Compound, Symmetry, Method, Result, expt.
Ruddlesden-Popper Sr2TiO4, I4/mmm, DFT (r2SCAN), density 5.01 g/cm³; energy above competing phases -11 meV/atom; cohesive energy 6.14 eV/atom, density = 4.7 g/cm³
NaFeAs2O7, C2, r²SCAN+U, largest atomic moment 4.05 μB; magnetisation 0.00 T; lead of parallel spins over the best other order -18 meV per magnetic atom, -